Computed values

PET-OMAD-S (machine-learned potential) run on AlGa2Sb3 (space group P3m1), ordered P3m1 structure with 33% unlike-atom pairs finished: relative energy taking the P3m1 atomic ordering with 17% unlike-species pairs as zero = 0.750 meV/atom
MACE-MPA-0 (machine-learned potential) run on Ba3HfO9Ti2 (space group P4/mmm) finished: cell volume per atom = 13.7 Å^3/atom
PBE run on FeNi2O6Te (space group R3), -1% equibiaxial strain in (0001) (remark: not the ground state) finished: cell volume per atom = 10.9 Å^3/atom
WC run on hexagonal close-packed Ru, at a pressure of 8 GPa finished: density of states N(E) averaged over approximately E_F ± 0.2 eV = 0.783 states/eV per atom
r2SCAN run on Br2Cd, two-dimensional (2D) nanosheet finished: mean 2D Young's modulus = 26.14 N/m
Tersoff (force field) run on C5Si (space group P3m1), -1.5% equibiaxial strain in (0001) finished: total energy per atom referenced to zero strain = 47.83 meV/atom, half-trace of the in-plane stress tensor (compression negative) = -48.03 GPa
PBE run on InO9P3 (space group Cc), under biaxial strain of +1.6% in the (001) plane, other dimensions fixed finished: average nearest-neighbor distance = 1.575 Å, min. P–1NN distance = 1.495 Å, longest P bond length in the first coordination shell = 1.615 Å
CHGNet 0.3.0 (machine-learned potential) run on Al3InAs4 (space group P-43m) finished: cell volume per atom = 24.8 Å^3/atom
PBEsol run on Ca2HfO6V (space group P4/mmm) finished: cell volume per atom = 12.2 Å^3/atom
PBEsol run on SeTe5Zn6 (space group P3m1), [1-100] axis strained uniaxially by -1% finished: cell volume per atom = 26.9 Å^3/atom
rSCAN run on ClPZn2 (space group P3m1), -0.75% equibiaxial strain in (0001) finished: calculated bandgap energy = 0.00 eV
PBEsol run on ordered Zn0.5Hg0.5Se0.5Te0.5 (space group P3m1) (remark: without LO-TO splitting) finished: highest optical phonon frequency at Γ = 206 cm⁻¹
TASK run on ordered K0.5Na0.5Cl (space group P-3m1), +1.5% equibiaxial strain in (0001) finished: hole effective mass (harmonic mean over directions) = 2.095 mₑ
PBE run on N8Pb3Si3 (space group R-3m) finished: density = 8.151 g/cm³, average nearest-neighbor distance = 1.932 Å, a = 6.127 Å, c = 15.38 Å, average of the 6 shortest interatomic distances from the Pb site = 2.270 Å
PBEsol run on Cr3Mn3O8 (space group R-3m) (remark: not the ground state; doubtful: it includes the strain energy of another functional's geometry) finished: enthalpy of formation = -1.92 eV/atom
PBE run on ordered SrZr0.5Ti0.5O3 (space group P4mm) finished: enthalpy of formation = -3.18 eV/atom
PET-OMat-S (machine-learned potential) run on CoSe (space group P63/mmc), -3.6% uniaxial strain along [0001] finished: minimum optical phonon frequency ω_min at the Γ point (imaginary modes negative) = 58.74 cm⁻¹
PW91 run on As2Ga3P (space group Imm2) finished: minimum optical phonon frequency ω_min at the Γ point (imaginary modes negative) = 75.72 cm⁻¹
PBEsol run on Ga4Al4As7Sb (space group Pm) finished: cell volume per atom = 23.5 Å^3/atom
PBE+D3(BJ) run on tetragonal S2Si (space group I-42d), under biaxial strain of +1.5% in the (001) plane, other dimensions fixed finished: minimum optical phonon frequency ω_min at the Γ point (imaginary modes negative) = 127.7 cm⁻¹
revPBE+D3 run on GaAlSb2 (space group Cm) finished: hole effective mass (harmonic mean over directions) = 0.108 mₑ
r2SCAN run on ordered CdSe0.25Te0.75 (space group P3m1) finished: calculated bandgap energy = 0.82 eV
HSE06 run on ScTaO4 (space group P21/c), -3.6% biaxial strain in the (001) plane finished: calculated bandgap energy = 5.49 eV
MACE-MPA-0 (machine-learned potential) run on AsCu4Sn (space group P4mm) finished: elastic constant C44 = 15.92 GPa